LiBO2 in I-42d
functional: DFT-r2SCAN
E_f: -2.6 eV per atom
measured: LiBO2 (P21/c): formation enthalpy -1032.2 kJ/mol (298.15 K)

orthorhombic nickel orthoarsenate
functional: r2SCAN+U
E_f: -1.4 eV per atom
measured: Ni3(AsO4)2 (phase not stated): formation enthalpy -1849.3 kJ/mol (298.15 K)

Li3YMg4 in Im-3m, no. 229
functional: DFT-r2SCAN
E_f: 0.1 eV per atom

SrSnGeO5 in C2/c, no. 15
functional: r2SCAN+rVV10
E_f: -2.4 eV per atom

Ca4CrN4 in Pnma, no. 62
functional: DFT-r2SCAN
E_f: -1.0 eV per atom

MgNiIn4 in Cmcm, no. 63
functional: r2SCAN+rVV10
E_f: -0.1 eV per atom

La2ZnO4 in Pnma, no. 62
functional: r2SCANh
E_f: -3.1 eV per atom

Ti8C3N4 in C2/m, no. 12
functional: r2SCAN+rVV10
E_f: -1.6 eV per atom

Sc2AsSe in P6_3/mmc, no. 194
functional: DFT-r2SCAN
E_f: -1.8 eV per atom

Er3GaTe2 in Immm, no. 71
functional: r2SCAN+rVV10
E_f: -1.3 eV per atom

Pt2In3 in P-3m1, no. 164
functional: r2SCAN+rVV10
E_f: -0.6 eV per atom

Cu6Zn2Ge in P-1, no. 2
functional: DFT-r2SCAN
E_f: 0.0 eV per atom